Calculated properties

triclinic Rb2TeSeS4 (No. 1), ε_[001] = -2.4%, uniaxial by DFT-r2SCAN → electron effective mass 0.88 m_e